clinobarylite (BaBe₂Si₂O₇) / r²SCAN / maximum e33 over all directions: 0.77 C/m² / longitudinal d_max: 3.6 pC/N / largest shear piezoelectric modulus d: 2.6 pC/N / unsigned hydrostatic piezo coefficient dh: 5.0 pC/N / max. longitudinal piezo voltage constant g: 44.7 mV m/N / highest thickness coupling coefficient k_t²: 3.7 %
B20 RuSi / r²SCAN / maximum e33 over all directions: 1.46 C/m² / longitudinal d_max: 4.9 pC/N / largest shear piezoelectric modulus d: 8.5 pC/N / unsigned hydrostatic piezo coefficient dh: 0.0 pC/N / max. longitudinal piezo voltage constant g: 10.9 mV m/N / highest thickness coupling coefficient k_t²: 1.1 %
GeSi₇ (space group P4̄3m) / r²SCAN / maximum e33 over all directions: 0.01 C/m² / longitudinal d_max: 0.1 pC/N / largest shear piezoelectric modulus d: 0.1 pC/N / unsigned hydrostatic piezo coefficient dh: 0.0 pC/N / max. longitudinal piezo voltage constant g: 0.6 mV m/N / highest thickness coupling coefficient k_t²: 0.0 %
Sc₂VMoO₆ (space group R3) / r2SCAN+U and HSE06 / maximum e33 over all directions: 0.91 C/m² / longitudinal d_max: 6.9 pC/N / largest shear piezoelectric modulus d: 13.7 pC/N / unsigned hydrostatic piezo coefficient dh: 0.5 pC/N / max. longitudinal piezo voltage constant g: 47.3 mV m/N / highest thickness coupling coefficient k_t²: 1.9 %
Ru₂SbAs₃ (space group Pm) / r²SCAN / maximum e33 over all directions: 0.19 C/m² / longitudinal d_max: 0.7 pC/N / largest shear piezoelectric modulus d: 1.6 pC/N / unsigned hydrostatic piezo coefficient dh: 0.6 pC/N / max. longitudinal piezo voltage constant g: 2.3 mV m/N / highest thickness coupling coefficient k_t²: 0.0 %
YHSe (space group P6̄m2) / r²SCAN / maximum e33 over all directions: 0.30 C/m² / longitudinal d_max: 2.3 pC/N / largest shear piezoelectric modulus d: 4.7 pC/N / unsigned hydrostatic piezo coefficient dh: 0.0 pC/N / max. longitudinal piezo voltage constant g: 19.7 mV m/N / highest thickness coupling coefficient k_t²: 0.4 %
Er₃CuGeS₇ (space group P6₃) / r²SCAN / maximum e33 over all directions: 1.57 C/m² / longitudinal d_max: 52.4 pC/N / largest shear piezoelectric modulus d: 55.4 pC/N / unsigned hydrostatic piezo coefficient dh: 17.0 pC/N / max. longitudinal piezo voltage constant g: 235 mV m/N / highest thickness coupling coefficient k_t²: 21.8 %
Cu2CdSiSe4 (space group Pmn21) / r²SCAN / maximum e33 over all directions: 0.21 C/m² / longitudinal d_max: 2.7 pC/N / largest shear piezoelectric modulus d: 4.1 pC/N / unsigned hydrostatic piezo coefficient dh: 0.5 pC/N / max. longitudinal piezo voltage constant g: 28.1 mV m/N / highest thickness coupling coefficient k_t²: 0.3 %
Zn₅Se₄S (space group R3m) / r²SCAN / maximum e33 over all directions: 0.04 C/m² / longitudinal d_max: 0.4 pC/N / largest shear piezoelectric modulus d: 0.6 pC/N / unsigned hydrostatic piezo coefficient dh: 0.1 pC/N / max. longitudinal piezo voltage constant g: 5.1 mV m/N / highest thickness coupling coefficient k_t²: 0.0 %
Na₂PtF₆ (space group P321) / r²SCAN / maximum e33 over all directions: 0.04 C/m² / longitudinal d_max: 1.5 pC/N / largest shear piezoelectric modulus d: 3.1 pC/N / unsigned hydrostatic piezo coefficient dh: 0.0 pC/N / max. longitudinal piezo voltage constant g: 39.8 mV m/N / highest thickness coupling coefficient k_t²: 0.1 %
CuMg₂Co₃O₈ (space group R3m) / r2SCAN+U and HSE06 / maximum e33 over all directions: 0.49 C/m² / longitudinal d_max: 1.8 pC/N / largest shear piezoelectric modulus d: 2.3 pC/N / unsigned hydrostatic piezo coefficient dh: 1.1 pC/N / max. longitudinal piezo voltage constant g: 21.1 mV m/N / highest thickness coupling coefficient k_t²: 0.9 %
Ag₂HgGeTe₂S₂ (space group C2) / r2SCAN+rVV10 and r2SCAN / maximum e33 over all directions: 0.48 C/m² / longitudinal d_max: 14.1 pC/N / largest shear piezoelectric modulus d: 29.3 pC/N / unsigned hydrostatic piezo coefficient dh: 0.0 pC/N / max. longitudinal piezo voltage constant g: 95.9 mV m/N / highest thickness coupling coefficient k_t²: 2.7 %
BaSrCu2S2F2 (space group P4mm) / r²SCAN / maximum e33 over all directions: 0.21 C/m² / longitudinal d_max: 2.0 pC/N / largest shear piezoelectric modulus d: 4.1 pC/N / unsigned hydrostatic piezo coefficient dh: 2.0 pC/N / max. longitudinal piezo voltage constant g: 17.1 mV m/N / highest thickness coupling coefficient k_t²: 0.3 %
MgHg₂Cd₂Se₅ (space group I4̄m2) / r2SCAN+rVV10 and r2SCAN / maximum e33 over all directions: 0.35 C/m² / longitudinal d_max: 8.2 pC/N / largest shear piezoelectric modulus d: 14.7 pC/N / unsigned hydrostatic piezo coefficient dh: 0.0 pC/N / max. longitudinal piezo voltage constant g: 65.5 mV m/N / highest thickness coupling coefficient k_t²: 1.2 %
K₆MnTe₄ (space group P6₃mc) / r2SCAN+rVV10 and HSE06 / maximum e33 over all directions: 0.40 C/m² / longitudinal d_max: 46.5 pC/N / largest shear piezoelectric modulus d: 48.3 pC/N / unsigned hydrostatic piezo coefficient dh: 15.5 pC/N / max. longitudinal piezo voltage constant g: 542 mV m/N / highest thickness coupling coefficient k_t²: 13.0 %
Zn₃In₂O₆ (space group R3m) / r²SCAN / maximum e33 over all directions: 0.74 C/m² / longitudinal d_max: 3.8 pC/N / largest shear piezoelectric modulus d: 3.9 pC/N / unsigned hydrostatic piezo coefficient dh: 2.8 pC/N / max. longitudinal piezo voltage constant g: 23.0 mV m/N / highest thickness coupling coefficient k_t²: 1.5 %
YFeSbO₆ (space group P312) / r2SCAN+U and PBEsol+U / maximum e33 over all directions: 0.42 C/m² / longitudinal d_max: 3.4 pC/N / largest shear piezoelectric modulus d: 6.9 pC/N / unsigned hydrostatic piezo coefficient dh: 0.0 pC/N / max. longitudinal piezo voltage constant g: 20.6 mV m/N / highest thickness coupling coefficient k_t²: 0.4 %
ferroelectric Sn₂P₂S₆ / r²SCAN / maximum e33 over all directions: 1.35 C/m² / longitudinal d_max: 80.8 pC/N / largest shear piezoelectric modulus d: 94.5 pC/N / unsigned hydrostatic piezo coefficient dh: 81.9 pC/N / max. longitudinal piezo voltage constant g: 403 mV m/N / highest thickness coupling coefficient k_t²: 37.6 %
ScNbSi₂O₈ (space group I4̄m2) / r²SCAN / maximum e33 over all directions: 0.61 C/m² / longitudinal d_max: 2.6 pC/N / largest shear piezoelectric modulus d: 5.7 pC/N / unsigned hydrostatic piezo coefficient dh: 0.0 pC/N / max. longitudinal piezo voltage constant g: 19.7 mV m/N / highest thickness coupling coefficient k_t²: 0.7 %
Nd₃MnGaS₇ (space group P6₃) / r2SCAN and HSE06 / maximum e33 over all directions: 1.61 C/m² / longitudinal d_max: 42.0 pC/N / largest shear piezoelectric modulus d: 44.1 pC/N / unsigned hydrostatic piezo coefficient dh: 12.5 pC/N / max. longitudinal piezo voltage constant g: 177 mV m/N / highest thickness coupling coefficient k_t²: 17.8 %
SrMg₃(CO₃)₄ (space group R32) / r²SCAN / maximum e33 over all directions: 0.47 C/m² / longitudinal d_max: 6.8 pC/N / largest shear piezoelectric modulus d: 16.1 pC/N / unsigned hydrostatic piezo coefficient dh: 0.0 pC/N / max. longitudinal piezo voltage constant g: 86.9 mV m/N / highest thickness coupling coefficient k_t²: 1.5 %
SbP₅ (space group Cm) / r2SCAN+rVV10 and r2SCAN / maximum e33 over all directions: 0.54 C/m² / longitudinal d_max: 14.6 pC/N / largest shear piezoelectric modulus d: 23.7 pC/N / unsigned hydrostatic piezo coefficient dh: 12.4 pC/N / max. longitudinal piezo voltage constant g: 122 mV m/N / highest thickness coupling coefficient k_t²: 5.1 %
Ni₂FeGeO₆ (space group P1) / r2SCAN+U and HSE06 / maximum e33 over all directions: 1.30 C/m² / longitudinal d_max: 7.3 pC/N / largest shear piezoelectric modulus d: 14.4 pC/N / unsigned hydrostatic piezo coefficient dh: 2.0 pC/N / max. longitudinal piezo voltage constant g: 53.1 mV m/N / highest thickness coupling coefficient k_t²: 4.1 %
AgCrTeO₆ (space group Cc) / r2SCAN and HSE06 / maximum e33 over all directions: 0.58 C/m² / longitudinal d_max: 5.6 pC/N / largest shear piezoelectric modulus d: 8.5 pC/N / unsigned hydrostatic piezo coefficient dh: 2.7 pC/N / max. longitudinal piezo voltage constant g: 38.5 mV m/N / highest thickness coupling coefficient k_t²: 1.9 %